First-principles data

Sc2FeSiSn (C2/m), neutral native Si interstitial, 30-atom cell | r2SCAN | electronic DOS in a window of about ±0.4 eV centered on the Fermi energy: 0.591 states/eV per atom
AgGaOS (P21/c), (001) surface, 8.7 Å film | PBEsol | E_vac − E_CBM: 4.46 eV
Ba4SbTe2Cl (I4/mmm), F substituting for Cl, 1 in 5 | r2SCAN | unit-cell edge length a: 6.981 angstrom | unit cell dimension c: 14.04 angstrom | relative variation of the volume per atom: 0.409 %
D019 SnTi3, substitutional Ga on the Sn site, 1 in 6 | r2SCAN | substitutional energy: -0.04 eV
Sr3SbBr3 (Pm-3m), neutral Sb-on-Br antisite defect, 28-atom cell, from the pure elements | MACE-MPA-0+D3(BJ) (machine-learned potential) | E_f: 3.83 eV
CeCuOTe (P4/nmm), (100) surface, 6.0 Å film | SevenNet-l3i5 (machine-learned potential) | specific surface energy: 0.46 J m-2
CuNb2Ti (P4mm), substitutional Mo on the Ti site, 1 in 8 | rVV10 | electronic DOS in a window of about ±0.4 eV centered on the Fermi energy: 1.016 states/eV per atom
CuAg6 (R-3), (11-20) face, 7.5 Å film | r²SCAN+rVV10 | E_vac − EF: 4.07 eV
Co4Fe3, (001) slab, about 10 Å thick ({100} on the underlying cubic axes), with Pd for the outermost Co | PBEsol+DMFT | largest screened d-shell local moment in the paramagnetic phase: 2.661 μ_B | largest unscreened (instantaneous) d-shell local moment: 2.852 μ_B
LiZnCdGaSe4 (I-4) | r2SCAN | transverse sound velocity vt of the polycrystalline aggregate: 2.069 km/s | Debye characteristic temperature from elastic data: 237.4 K
Sn2AsTe (R-3m), substitutional I on the Te site, 1 in 7 | r2SCAN | electronic DOS in a window of about ±0.4 eV centered on the Fermi energy: 0.433 states/eV per atom
SnCd6O8 (Fm-3m) | PBEsol | vL (polycrystal): 5.055 km/s | transverse sound velocity vt of the polycrystalline aggregate: 2.510 km/s | Debye characteristic temperature from elastic data: 350.2 K
PtV3Zr2 (P6_3/mmc) | r²SCAN+SOC | electronic DOS in a window of about ±0.4 eV centered on the Fermi energy: 0.915 states/eV per atom
Ni3PdB2 (Fmm2), neutral vacancy on the Pd sublattice, 36-atom cell | r2SCAN | electronic DOS in a window of about ±0.4 eV centered on the Fermi energy: 0.581 states/eV per atom
ScLiSi2O6 (C2/c), (0 0 1) face, 7.5 Å film | r2SCAN | E_vac − E_CBM: 3.38 eV
AgMo3 (Cmmm), (0 1 0) face, 6.5 Å film | EAM (force field) | specific surface energy: 1.74 J m-2